CdSb₄Se₇ (space group P3̄m1) was studied in r2SCAN+rVV10, where its bulk modulus equals 39 GPa. Ca₈Nb₇VO₃₂ (space group P1) was studied in r2SCAN meta-GGA, where its bulk modulus equals 98 GPa. V₂SiO₄ (space group Pnma) was studied in r2SCAN+U, where its bulk modulus equals 143 GPa. Within r2SCAN meta-GGA, Mg₃La (space group Fm3̄m) is found to have a bulk modulus of 39 GPa. Within DFT (PBEsol), trigonal V₆C₅ is found to have a bulk modulus of 258 GPa. Al₂Zn₅S₈ (space group I4̄m2) was studied in r2SCAN+rVV10, where its bulk modulus equals 68 GPa. Sr2Ca4N3Cl3 (space group P-3m1) was studied in r2SCAN meta-GGA, where its bulk modulus equals 60 GPa. Within r2SCAN meta-GGA, Ba2CaMgAl2F14 (space group C2/c) is found to have a bulk modulus of 73 GPa. Within r2SCAN meta-GGA, ZnTi4N3 (space group P63/mmc) is found to have a bulk modulus of 200 GPa. antiperovskite AlSc₃C was studied in DFT (PBEsol), where its bulk modulus equals 106 GPa. Within r2SCAN meta-GGA, FeCo₃S₈ (space group R3̄) is found to have a bulk modulus of 124 GPa. Within r2SCAN meta-GGA, alpha-ThSi2-type strontium disilicide is found to have a bulk modulus of 58 GPa. Measurements on SrSi2 (SrSi2 type, P4332) find a bulk modulus of 50.3 GPa. GaFe₂YC (space group Cmcm) was studied in r2SCAN meta-GGA, where its bulk modulus equals 127 GPa. HfTa5Nb6 (space group Immm) was studied in r2SCAN meta-GGA, where its bulk modulus equals 176 GPa. dihafnium selenide (space group P6₃/mmc) was studied in r2SCAN meta-GGA, where its bulk modulus equals 124 GPa. Within r2SCAN+rVV10, Zn₃CdSe₄ (space group Pmn2₁) is found to have a bulk modulus of 64 GPa. anti-CdI2-type Ti2O (space group P-3m1) was studied in r2SCAN+D4, where its bulk modulus equals 200 GPa. Within r2SCAN meta-GGA, MnMoAs₂ (space group P2₁/m) is found to have a bulk modulus of 107 GPa. Within r2SCAN+rVV10, BiMg2O2(PO4) (space group Cmcm) is found to have a bulk modulus of 101 GPa. RhCd7Zn8Sn16Sb32 (space group P-4) was studied in r2SCAN+rVV10, where its bulk modulus equals 48 GPa. Within r2SCAN meta-GGA, AgRhS2 (space group P21/m) is found to have a bulk modulus of 98 GPa. Within r2SCAN meta-GGA, BiLaBa₂O₆ (space group C2/m) is found to have a bulk modulus of 115 GPa. Within r2SCAN+rVV10, Ni₇CoSi₈ (space group P1̄) is found to have a bulk modulus of 190 GPa. Within r2SCAN+rVV10, Sn₅Co₆Dy₃ (space group Immm) is found to have a bulk modulus of 107 GPa. caesium hexafluoroarsenate (space group R3̄) was studied in r2SCAN+rVV10, where its bulk modulus equals 20 GPa. Within r2SCAN meta-GGA, Sc₄YLa₃O₁₂ (space group Pm) is found to have a bulk modulus of 170 GPa. Tc₃Zr₂Si₄ (space group C2/c) was studied in r2SCAN meta-GGA, where its bulk modulus equals 205 GPa. Rb2MnF6 (space group P63mc) was studied in r2SCAN+U, where its bulk modulus equals 26 GPa. LaPtGa (space group Pnma) was studied in r2SCAN meta-GGA, where its bulk modulus equals 100 GPa. Sn₄Cu₈Sr₃ (space group P6₃mc) was studied in r2SCAN meta-GGA, where its bulk modulus equals 68 GPa. Within r2SCAN meta-GGA, WBe₃₅Se₃₆ (space group P3m1) is found to have a bulk modulus of 79 GPa. DyNiGa2 (space group Cmcm) was studied in r2SCAN meta-GGA, where its bulk modulus equals 103 GPa.